[HSE06 hybrid DFT] O dangling bond (single Si back-bond) near SiO₂ on Si(001), model no. 3, 5.4 Å deep in a-SiO₂, measured from interface 1 (remark: one site in one model; shallow levels aren't counted): Fermi-level-independent charge state within the band gap of Si = -1 e